We ran unimolecular rate theory on CCSD(T)//PBE0-D3(BJ) on gaseous MoO2I2 (partial pressure 10 Pa in 100 Pa of N2) (remark: the same calculation in ωB97M-V missed its lab check on main-group rates) and found that its log10 of the upper limit to the total single-step unimolecular decomposition rate in s⁻¹ at 100 °C is -23.0, its log10 of the upper limit to the total single-step unimolecular decomposition rate in s⁻¹ at 200 °C is -15.3, its log10 of the upper limit to the total single-step unimolecular decomposition rate in s⁻¹ at 300 °C is -10.3, its log10 of the upper limit to the total single-step unimolecular decomposition rate in s⁻¹ at 400 °C is -6.9 and its lower bound on the temperature at which the total one-step unimolecular decomposition rate reaches 0.01 s⁻¹ is 640 °C.